Q: What does rev-vdW-DF2 give for the band of the bend of GeH bonded to three Si (2 modes per cell) at the reacting site after the step NH3(g) → NH2* + H* (at neighbouring atoms of two dimers in one row (bare Ge and bare Ge)) on clean Si(001)-(2×1) surface (in-plane cell area of 2.4 nm²) (remark: not checked against measurements; the product may have lower forms)?
A: The integrated IR absorption intensity per cell, polarised along the surface normal is 0.2 km/mol.